DFT results

According to DFT-PBE, ZrTiH2 [Pm] has a ΔHf of -0.36 eV atom⁻¹.

According to r2SCAN+D3(BJ), F4Pb [I4/mmm, #139] (remark: doubtful) has a directionally averaged hole effective mass (harmonic mean) of 3.574 m_0.